[rev-vdW-DF2] amorphous Al2O3 with 7.2 OH per nm², band of the O-H stretch of hydrogen-bonded OH bonded to two Al (the lower in wavenumber of 2 such; one mode per cell), 1.1 nm² cell (remark: not checked against measurements; one small patch, and a learned potential made the glass): infrared intensity (per cell, field normal to the surface) = 61 km/mol
[RPBE on rescaled r2SCAN geometries] PtSi [#62], unsupported 1.68-nm-thick nanosheet with (100) faces, made, 24 atomic layers, both faces Si-terminated and cut 0.96 Å above the next Pt layer, 300 K, current along [010] (remark: not checked against measurements): ballistic conductance per width (Fermi level shifted by -0.2 eV) = 9.12 G₀/nm, ballistic conductance per width (Fermi level shifted by -0.1 eV) = 8.35 G₀/nm, ballistic conductance per width (Fermi level shifted by +0.1 eV) = 7.18 G₀/nm, ballistic conductance per width (Fermi level shifted by +0.2 eV) = 7.29 G₀/nm
[r2SCAN+rVV10//rev-vdW-DF2] reaction Co(tmeda)Cl2(g) + H2O2(g) → Co(s) + tmeda(g) + O2(g) + 2 HCl(g), tmeda: tetramethylethylenediamine (remark: this method missed its lab check, putting depositions too far uphill): electronic reaction energy = 2.82 eV, reaction free energy with each gas at 1 bar (200 °C) = 1.24 eV, reaction free energy with each gas at 1 bar (300 °C) = 0.97 eV, reaction free energy with each gas at 1 bar (400 °C) = 0.71 eV
[r²SCAN] In-Ga-O in the amorphous phase (In:Ga at. ratio 1:2), O atom (bonded to 3 In; 2.99 Å from the defect) at an O vacancy holding one H (charge -1; as H on metal; the missing O was bonded to 3 Ga; nearest metals Ga at 1.6 Å, Ga at 2.1 Å, Ga at 2.9 Å, In at 3.1 Å and In at 3.4 Å) (remark: such values missed their lab check; a learned potential made the glass; metals trap two of the electrons, and in HSE06 such forms are almost never as stable as charge +1; includes a lasting rearrangement of the glass): quadrupole coupling C_Q of ¹⁷O = 5.51 MHz, field-gradient asymmetry η = 0.52
[rev-vdW-DF2] bare Cu(110), band of the symmetric Cu-Cl stretch of Cl bonded to two Cu (one mode per cell) at the reacting site after the step MoO2Cl2 → MoO2Cl* + Cl*, 1.1 nm² cell (remark: such values missed their lab check in r2SCAN+rVV10; the product may have lower forms): harmonic wavenumber = 308 cm-1
[ωB97M-V//ωB97X-D3(BJ)] the gas-phase dissociative ionization e⁻ + SiMe2(NMe2) → SiMe2 + NMe2⁺ (rearranged) + 2 e⁻ (remark: not checked against measurements): thermochemical threshold energy at 0 K = 8.53 eV
[r2SCAN on r2SCAN+rVV10 geometries] HfO2(-111) (monoclinic, hydroxylated, 2.3 terminal OH nm⁻² + 2.3 bridging OH nm⁻²), surface Hf atom (bonded to 6 O, and to F of the adsorbate; 1.6 Å below the adsorbate-free surface's top heavy atom) beside intact adsorbed SiMe3F, coverage 0.76 per nm² (remark: at best metastable, as a reacted form is lower): Bader charge of Hf (ground state) = 2.69 e, Bader charge of Hf (with the core hole, counting its charge) = 2.84 e
[HSE06 on r2SCAN geometries] amorphous mixed oxide of indium, gallium and zinc in the atomic proportions 1:2:1, O atom (bonded to 1 In and 2 Ga; 3.62 Å from the defect) at an O vacancy holding one H (charge +1; as H on metal; the missing O was bonded to 1 In and 2 Ga; nearest metals Ga at 1.8 Å, Ga at 2.2 Å, In at 3.3 Å, In at 3.4 Å and Ga at 3.5 Å) (remark: such values missed their lab check; a learned potential made the glass): quadrupole coupling C_Q of ¹⁷O = 4.92 MHz